Formula	Method	Remark	Result
C hopping along Si⁰-Si²⁺-O at a Si(001)/SiO2 interface, model B (entry 38: Si-Si 2.33 Å, Si-O-Si 147°)	r2SCAN (CP2K, relaxed, arrangements: 3, test path: True)	-	migration barrier 2.57 eV
silicon atom jump along Si(0)-Si(II)-O at the interface between Si(110) and SiO2 (model D, entry 40, with Si-Si distance 2.34 Å and Si-O-Si angle 140°) under an applied strain of -0.1%	HSE06 (VASP, on a learned potential's structure, mesh: 2)	-	formation energy relative to the atom in crystalline Si 3.71 eV
O_ads on Nb(110) (O2 dose 300 L, dosing temperature 600 K)	kinetic Monte Carlo on the mean of r2SCAN and BEEF-vdW	a bulk oxide is more stable	oxygen coverage 1 ML
P-doped a-Ti0.33Si0.67/Si contact sample 2 (dopant on Si site 4, layer 2, coordination: 1 Ti + 4 Si)	HSE06 + SOC	-	segregation energy from the bulk -0.64 eV; shift of the electron barrier -0.186 eV